Computed values

Task: estimate the r²SCAN+rVV10 result for the cubic Ir(111)/hexagonal YSi2(11-20) interface.
Answer: work of separation W_sep 3.78 J/m^2, shortest interatomic distance across the interface 2.30 Å and contact potential difference 1.83 eV

Task: estimate the r²SCAN+rVV10 result for the trigonal MgBr2(0001)/orthorhombic Ag2GeS3(010) interface.
Answer: work of separation W_sep 0.221 J/m^2, shortest interatomic distance across the interface 3.55 Å and interface dipole potential step ΔV -0.267 eV

Task: estimate the r²SCAN+rVV10 with HSE06 band edges result for tetragonal LaCuOS(001) with a cubic RbCaF3(100) overlayer.
Answer: valence-band offset (film minus the substrate) -4.67 eV and conduction-band offset (film minus the substrate) 1.19 eV

Q: What does r²SCAN+rVV10 give for the hexagonal NiAs(10-10)/TiSi2(111) [Fddd] interface?
A: The work of separation W_sep is 1.87 J/m^2, the shortest interatomic distance across the interface is 2.22 Å and the contact potential difference is 0.462 eV.

Q: What does r²SCAN+rVV10 give for Fm-3m Al(100) on P63mc GaN(10-10)?
A: The shortest interatomic distance across the interface is 1.90 Å and the interface dipole potential step ΔV is -0.0519 eV.

Task: estimate the r²SCAN+rVV10 result for the trigonal HfTe2(0001)/trigonal ZrTe2(0001) interface.
Answer: work of separation W_sep 0.342 J/m^2, shortest interatomic distance across the interface 3.98 Å and contact potential difference -0.135 eV

Task: estimate the r²SCAN+rVV10 result for the trigonal Ti6O(0001)/cubic AlSb(111)B interface (remark: this method failed a lab check: work of separation).
Answer: work of separation W_sep 3.10 J/m^2

Task: estimate the r²SCAN+rVV10 result for Ti5CuSn3 (No. 193).
Answer: average volume per atom 17.7 A^3/atom